First-principles data

- amorphous InGaZnO_x (In/Ga/Zn molar ratio 3/1/2), O atom (bonded to 3 In and 1 Zn; 3.41 Å from the defect) at two interstitial H from a split H2 (charge 0; as one H on metal and a hydroxyl; the metals nearest to either H are Zn at 1.6 Å, Zn at 1.9 Å, Ga at 2.3 Å, Zn at 2.5 Å and In at 2.7 Å): LAK on r2SCAN geometries (remark: such values missed their lab check; a learned potential made the glass; includes a lasting rearrangement of the glass) electric quadrupole coupling constant C_Q of the O-17 nucleus 2.13 MHz
- amorphous ternary oxide containing indium and gallium in a mole ratio of 2 to 1, O atom (bonded to 2 In and 1 Ga; 3.71 Å from the defect) at interstitial H (charge +1; as a hydroxyl; nearest metals In at 2.6 Å, Ga at 2.6 Å, In at 2.7 Å, In at 2.8 Å and In at 3.5 Å): HSE06 on r2SCAN geometries (remark: such values missed their lab check; a learned potential made the glass) electric quadrupole coupling constant C_Q of the O-17 nucleus 6.04 MHz
- amorphous ternary oxide containing gallium and zinc in a mole ratio of 1 to 2, O atom (bonded to 1 Ga and 3 Zn; 3.03 Å from the defect) at interstitial H (charge -1; as a hydroxyl; nearest metals Zn at 2.2 Å, Zn at 2.4 Å, Zn at 2.4 Å, Zn at 2.4 Å and Zn at 2.7 Å): DFT (r2SCAN) (remark: such values missed their lab check; a learned potential made the glass; metals trap two of the electrons, and in HSE06 such forms are almost never as stable as charge +1; includes a lasting rearrangement of the glass) electric quadrupole coupling constant C_Q of the O-17 nucleus -2.20 MHz, quadrupolar asymmetry 0.61
- amorphous In-Ga oxide (In:Ga = 1:2), O atom (bonded to 1 In and 2 Ga; 2.32 Å from the defect) at interstitial H (charge -1; as H on metal; nearest metals Ga at 1.6 Å, In at 2.1 Å, Ga at 2.8 Å, Ga at 2.8 Å and Ga at 2.8 Å): DFT (r2SCAN) (remark: such values missed their lab check; a learned potential made the glass; usually not the lowest form at this charge) electric quadrupole coupling constant C_Q of the O-17 nucleus 4.85 MHz, quadrupolar asymmetry 0.48